First-principles data

an O vacancy in amorphous InGaZnO4 (cooled at 270 K/ps), mean over sites; HSE06 (relaxed in HSE06) (remark: a learned potential made the glass; probably too shallow; leaves out levels buried in the valence band, so may be too shallow; some of its traps are shallow in r2SCAN, and may ionise in a larger cell); filled Kohn-Sham defect level relative to the conduction band minimum (charge 0) -1.47 eV
methylated amorphous SiO2 (a model of SiOCH), with 2.8 Si-CH3 and 1.4 OH per nm², reaction [C4H12NSi]* + RuCpEt(CO)2 → [C4H12NSi]Ru(C5H5)Et(CO)* + CO (RuCpEt(CO)2 = dicarbonyl(cyclopentadienyl)(ethyl)ruthenium) at a full inhibitor layer of bis(dimethylamino)dimethylsilane (bound by SiMe2(NMe2)2 + H* → SiC4H12N* + C2H7N; 0.7 per nm²), 1.45 nm² cell; ωB97M-V//r²SCAN+rVV10 (remark: not checked against measurements; from a constrained structure, not a true saddle; one patch of a glass that a learned potential made; the slab may have a lower form); transition-state energy (relative to the separated reactants) 1.71 eV; activation barrier (from the adsorbed state) 2.46 eV
Td-IrNbTe4, r2SCAN-relaxed structure, a < b < c; r²SCAN+SOC + Boltzmann transport with a constant relaxation time (remark: the same calculation in r2SCAN missed its lab check on Hall coefficients for a constant mean free path; without dispersion, so weakly bound layers or chains may lie too far apart; its Fermi surface is small, so slight doping could change this greatly; so anisotropic that a polycrystal's value can lie far from the mean); ordinary weak-field Hall coefficient at 295 K (negative if electron-like) (field along a) 290 ×10⁻¹⁰ m³/C; ordinary weak-field Hall coefficient at 295 K (negative if electron-like) (field along b) 133 ×10⁻¹⁰ m³/C; ordinary weak-field Hall coefficient at 295 K (negative if electron-like) (field along c) -121 ×10⁻¹⁰ m³/C; ordinary weak-field Hall coefficient at 295 K (negative if electron-like) (averaged over directions) 101 ×10⁻¹⁰ m³/C
Ge in #227, ordered alloy with Si substituting for 1 of 2 Ge atoms, charge-neutral GeSi cell with F-43m symmetry, under [111] uniaxial tensile stress, remaining stresses zero; r²SCAN; transverse strain (perpendicular to the load and to [1-10], at 15% tensile strain) -1.2 %; transverse strain (perpendicular to the load and to [1-10], at 17.5% tensile strain) -1.3 %; transverse strain (perpendicular to the load and to [1-10], at 20% tensile strain) -1.4 %; transverse strain (perpendicular to the load and to [1-10], at 22.5% tensile strain) -1.3 %
wurtzite OZn, Cu(Zn)-F(O), charge +1, Cs symmetry, local vibrational mode: the 2nd highest of 2, in a phonon gap; PBEsol at r²SCAN's lattice (remark: its lab check passed, but had no case like this); harmonic wavenumber 280 cm-1
ZB InP, Be(In) defect, each chemical potential set to the energy per atom of the pure element; HSE (remark: not checked against measurements); formation energy with Fermi level in mid gap 0.56 eV; most stable charge with Fermi level in mid gap -1 e; formation energy with Fermi level at valence band top (charge -1) 1.27 eV
bare Ru(0001), reaction [C5H6O2]H* + TiCl4 → [C5H6O2]TiCl3* + HCl at a full inhibitor layer of acetylacetone (enol) (bound by Hacac → C5H7O2* + ½ H2; 2.5 per nm²), 1.57 nm² cell, gas at 10 Pa; transition-state theory on rev-vdW-DF2//r²SCAN+rVV10 (remark: not checked against measurements; from a constrained structure, not a true saddle; the top may be a constrained point on the way into the layer; with estimated vibrations); Arrhenius activation energy of the reaction from the adsorbed state (250 °C) 0.35 eV; log10 of the rate constant of the reaction from the adsorbed state in s⁻¹ (250 °C) 9.7; log10 of the reaction probability per collision (250 °C) -2.6
HfO4Zr in #7, F(O)-H(i), polar orthorhombic phase, Hf and Zr in alternate (001) planes, charge -1, spin 1/2, on the O site with 1 Hf and 2 Zr at a mean 2.11 Å, about C1 symmetry, nucleus: Zr with 1 H at 2.04 Å, 6 O at 2.06 to 2.55 Å and 1 F at 2.50 Å, 3.51 Å from the atom with the most spin; PBEsol on HSE06 geometries (remark: this charge is never the stable one); net spin on the atom (in its Voronoi cell) 0.245 electrons